r²SCAN predicts that Mg2Pb5S5Se2 (Cm) has an onset of strong absorption (10 per μm) of 2.321 eV, a reflectance at 589 nm of 37.02 %, a refractive index at 589 nm of 4.094, an extinction coefficient at 589 nm of 0.235, a refractive index at 193 nm of 1.202 and an extinction coefficient at 193 nm of 1.604.
TASK gives IrAsTe (#29) (under uniaxial strain of -2.25% in the [010] direction, other dimensions fixed) an onset of strong absorption (10 per μm) of 2.258 eV, a reflectance at 589 nm of 42.80 %, a refractive index at 589 nm of 4.772, an extinction coefficient at 589 nm of 0.238, a refractive index at 193 nm of 2.034 and an extinction coefficient at 193 nm of 2.667.
PBEsol predicts that AgRbSn2O3 (R-3m) has an onset of strong absorption (10 per μm) of 1.941 eV, a reflectance at 589 nm of 30.15 %, a refractive index at 589 nm of 3.268, an extinction coefficient at 589 nm of 0.706, a refractive index at 193 nm of 1.706 and an extinction coefficient at 193 nm of 1.040.
r²SCAN gives CuAu-ordered CuInS₂ (+1% [110] uniaxial strain) an onset of strong absorption (10 per μm) of 1.918 eV, a reflectance at 589 nm of 26.07 %, a refractive index at 589 nm of 2.907, an extinction coefficient at 589 nm of 0.682, a refractive index at 193 nm of 2.104 and an extinction coefficient at 193 nm of 1.988. Measurements on unstrained CuInS2 (chalcopyrite, I-42d) find a refractive index of 2.6.
r2SCAN+D3(BJ) gives ZrS₂ (#187) an onset of strong absorption (10 per μm) of 1.417 eV, a reflectance at 589 nm of 29.38 %, a refractive index at 589 nm of 3.026, an extinction coefficient at 589 nm of 0.964, a refractive index at 193 nm of 2.118 and an extinction coefficient at 193 nm of 1.881. As measured, ZrS2 (P-3m1) has a refractive index of 3.14 (in the basal plane).
r2SCAN+D3(BJ) predicts that CO₂ (#167) (P = 1 GPa) has an onset of strong absorption (10 per μm) of 8.292 eV, a reflectance at 589 nm of 5.098 %, a refractive index at 589 nm of 1.583, an extinction coefficient at 589 nm of 0.000, a refractive index at 193 nm of 1.822 and an extinction coefficient at 193 nm of 0.000. When CO2 (solid, Pa-3) at ambient pressure is measured, the refractive index is 1.41 (at 589 nm).
B3PW91 predicts that SnZn₇S₇Se (#156) has an onset of strong absorption (10 per μm) of 3.511 eV, a reflectance at 589 nm of 17.86 %, a refractive index at 589 nm of 2.421, an extinction coefficient at 589 nm of 0.294, a refractive index at 193 nm of 2.766 and an extinction coefficient at 193 nm of 1.267.
r²SCAN gives Bi₂InO₄F (#12) an onset of strong absorption (10 per μm) of 3.797 eV, a reflectance at 589 nm of 17.66 %, a refractive index at 589 nm of 2.450, an extinction coefficient at 589 nm of 0.000, a refractive index at 193 nm of 2.462 and an extinction coefficient at 193 nm of 1.411.
r²SCAN gives MgHgGe₂P₄ (#82) an onset of strong absorption (10 per μm) of 2.126 eV, a reflectance at 589 nm of 39.62 %, a refractive index at 589 nm of 4.355, an extinction coefficient at 589 nm of 0.416, a refractive index at 193 nm of 1.608 and an extinction coefficient at 193 nm of 2.341.
r²SCAN gives KNiO₆I (#149) an onset of strong absorption (10 per μm) of 1.936 eV, a refractive index at 589 nm of 3.112 and an extinction coefficient at 193 nm of 0.631.
mBJ predicts that monoclinic SrBiO₃ (biaxially strained by +1.5% in the (010) plane) has an onset of strong absorption (10 per μm) of 1.545 eV, a reflectance at 589 nm of 14.65 %, a refractive index at 589 nm of 1.336, an extinction coefficient at 589 nm of 0.897, a refractive index at 193 nm of 2.166 and an extinction coefficient at 193 nm of 0.879.
RS-DDH gives MgTe (#136) an onset of strong absorption (10 per μm) of 4.352 eV, a reflectance at 589 nm of 15.26 %, a refractive index at 589 nm of 2.282, an extinction coefficient at 589 nm of 0.000, a refractive index at 193 nm of 2.245 and an extinction coefficient at 193 nm of 2.146.
MS0 gives BNH₅Br (#36) an onset of strong absorption (10 per μm) of 6.653 eV, a reflectance at 589 nm of 6.327 %, a refractive index at 589 nm of 1.672, an extinction coefficient at 589 nm of 0.000, a refractive index at 193 nm of 2.112 and an extinction coefficient at 193 nm of 0.079.
PBEsol predicts that Sr2OTe (P4/nmm) has an onset of strong absorption (10 per μm) of 2.947 eV, a reflectance at 589 nm of 20.97 %, a refractive index at 589 nm of 2.690, an extinction coefficient at 589 nm of 0.020, a refractive index at 193 nm of 1.688 and an extinction coefficient at 193 nm of 1.816.
r2SCAN0 predicts that Li6PO5F (F-43m) has an onset of strong absorption (10 per μm) of 8.883 eV, a reflectance at 589 nm of 3.559 %, a refractive index at 589 nm of 1.465, an extinction coefficient at 589 nm of 0.000, a refractive index at 193 nm of 1.562 and an extinction coefficient at 193 nm of 0.000.
r2SCAN+D3(BJ) predicts that Sr4GeSeBr2 (P2/m) has an onset of strong absorption (10 per μm) of 1.417 eV, a reflectance at 589 nm of 22.51 %, a refractive index at 589 nm of 2.517, an extinction coefficient at 589 nm of 0.790, a refractive index at 193 nm of 1.883 and an extinction coefficient at 193 nm of 0.974.
PBEsol gives KAlSiO₄ (#82) (-1.5% biaxial strain parallel to (001), zero out-of-plane strain) an onset of strong absorption (10 per μm) of 6.721 eV, a reflectance at 589 nm of 5.251 %, a refractive index at 589 nm of 1.595, an extinction coefficient at 589 nm of 0.000, a refractive index at 193 nm of 1.908 and an extinction coefficient at 193 nm of 0.100. Experiment gives unstrained KAlSiO4 (kaliophilite) a refractive index of 1.532 (at 589 nm).
ωB97X gives H₂Ca₂O₃ (#164) (under uniaxial strain of +1.6% in the [112̄0] direction, other dimensions fixed) an onset of strong absorption (10 per μm) of 10.94 eV, a reflectance at 589 nm of 4.012 %, a refractive index at 589 nm of 1.501, an extinction coefficient at 589 nm of 0.000, a refractive index at 193 nm of 1.566 and an extinction coefficient at 193 nm of 0.000.
r2SCANh gives NiC₂O₄ (#14) (remark: doubtful: the result may have an error that comes from the set-up or the analysis) an onset of strong absorption (10 per μm) of 4.280 eV, a reflectance at 589 nm of 10.07 %, a refractive index at 589 nm of 1.930, a refractive index at 193 nm of 1.949 and an extinction coefficient at 193 nm of 0.735.
PBEsol gives AgAlGeS₄ (#82) (+1% [001] uniaxial strain) an onset of strong absorption (10 per μm) of 2.422 eV, a reflectance at 589 nm of 25.89 %, a refractive index at 589 nm of 3.071, an extinction coefficient at 589 nm of 0.017, a refractive index at 193 nm of 2.244 and an extinction coefficient at 193 nm of 1.767.
TASK predicts that pyrite-type GeN2 (Pa-3) (-3% uniaxial strain along [111]) has an onset of strong absorption (10 per μm) of 4.888 eV, a reflectance at 589 nm of 17.51 %, a refractive index at 589 nm of 2.439, an extinction coefficient at 589 nm of 0.000, a refractive index at 193 nm of 3.167 and an extinction coefficient at 193 nm of 0.507.
PBEsol predicts that HfZr3O8 (I-42m) has an onset of strong absorption (10 per μm) of 4.483 eV, a reflectance at 589 nm of 17.60 %, a refractive index at 589 nm of 2.446, an extinction coefficient at 589 nm of 0.000, a refractive index at 193 nm of 2.699 and an extinction coefficient at 193 nm of 1.024.
r²SCAN predicts that Mg₃Nb₂O₈ (#12) (under uniaxial strain of -3% in the [100] direction, other dimensions fixed) has an onset of strong absorption (10 per μm) of 5.277 eV, a reflectance at 589 nm of 11.55 %, a refractive index at 589 nm of 2.030, an extinction coefficient at 589 nm of 0.000, a refractive index at 193 nm of 2.345 and an extinction coefficient at 193 nm of 1.054.
PBEsol predicts that MgZnIn₄O₈ (#38) has an onset of strong absorption (10 per μm) of 2.839 eV, a reflectance at 589 nm of 17.59 %, a refractive index at 589 nm of 2.422, an extinction coefficient at 589 nm of 0.214, a refractive index at 193 nm of 2.356 and an extinction coefficient at 193 nm of 1.070.
PBEsol gives Cs₂LiAlH₆ (#225) (in the Rb₂LiAlH₆ lattice) an onset of strong absorption (10 per μm) of 4.386 eV, a reflectance at 589 nm of 15.24 %, a refractive index at 589 nm of 2.280, an extinction coefficient at 589 nm of 0.000, a refractive index at 193 nm of 1.317 and an extinction coefficient at 193 nm of 1.457.
revM11 predicts that SrAl2O4 (P21) (-1.5% biaxial strain in the (010) plane, other dimensions held) has an onset of strong absorption (10 per μm) of 12.59 eV, a reflectance at 589 nm of 3.615 %, a refractive index at 589 nm of 1.470, an extinction coefficient at 589 nm of 0.000, a refractive index at 193 nm of 1.516 and an extinction coefficient at 193 nm of 0.000. In the lab, unstrained SrAl2O4 (P21) shows a refractive index of 1.649 (at 589 nm, least principal value).
sX-LDA gives MgAg₂GeSe₄ (#40) an onset of strong absorption (10 per μm) of 2.016 eV, a reflectance at 589 nm of 26.38 %, a refractive index at 589 nm of 2.977, an extinction coefficient at 589 nm of 0.600, a refractive index at 193 nm of 2.330 and an extinction coefficient at 193 nm of 1.429.
SCAN0 gives BaSiO3 (P212121) (-1.2% biaxial strain in the (001) plane) an onset of strong absorption (10 per μm) of 8.516 eV, a reflectance at 589 nm of 5.775 %, a refractive index at 589 nm of 1.633, an extinction coefficient at 589 nm of 0.000, a refractive index at 193 nm of 1.777 and an extinction coefficient at 193 nm of 0.000. Experimentally, unstrained BaSiO3 (P212121) has a refractive index of 1.67.
HSE06 predicts that Cs₅AuO₂Te (#123) (-0.75% [001] uniaxial strain) has an onset of strong absorption (10 per μm) of 3.224 eV, a reflectance at 589 nm of 10.67 %, a refractive index at 589 nm of 1.970, an extinction coefficient at 589 nm of 0.000, a refractive index at 193 nm of 1.454 and an extinction coefficient at 193 nm of 0.549.
PBEsol predicts that Cu₂CoI₄ (#42) (biaxially strained by +2.25% in the (001) plane) has an onset of strong absorption (10 per μm) of 0.811 eV, a reflectance at 589 nm of 13.85 %, a refractive index at 589 nm of 2.008, an extinction coefficient at 589 nm of 0.524, a refractive index at 193 nm of 2.518 and an extinction coefficient at 193 nm of 1.395.
r²SCAN predicts that Mg2LaTaO6 (R-3) has an onset of strong absorption (10 per μm) of 4.954 eV, a reflectance at 589 nm of 12.06 %, a refractive index at 589 nm of 2.064, an extinction coefficient at 589 nm of 0.000, a refractive index at 193 nm of 2.136 and an extinction coefficient at 193 nm of 1.069.
TPSS predicts that SnAsS₃ (#12) has an onset of strong absorption (10 per μm) of 1.967 eV, a reflectance at 589 nm of 39.11 %, a refractive index at 589 nm of 4.209 and an extinction coefficient at 193 nm of 1.814.